At the DFT (r2SCAN) level, W2MoAl4Ge2 (C2, monoclinic) shows a main component Vzz of the EFG tensor at W of -11.5 ×10²¹ V/m², a W-site field-gradient asymmetry parameter of 0.41, a main component Vzz of the EFG tensor at Mo of -7.63 ×10²¹ V/m², a Mo-site field-gradient asymmetry parameter of 0.48, a magnitude of the Mo quadrupole coupling constant of 4.06 MHz and a Mo NQR frequency ν_NQR (highest line) of 1.17 MHz.

At the r²SCAN+U level, ZnFeO(PO4) (Cc, monoclinic) shows a main component Vzz of the EFG tensor at Zn of -11.8 ×10²¹ V/m², a Zn-site field-gradient asymmetry parameter of 0.23, a magnitude of the Zn quadrupole coupling constant of 34.8 MHz, a Zn NQR frequency ν_NQR (highest line) of 10.3 MHz, a main component Vzz of the EFG tensor at Fe of -14.4 ×10²¹ V/m² and a Fe-site field-gradient asymmetry parameter of 0.18.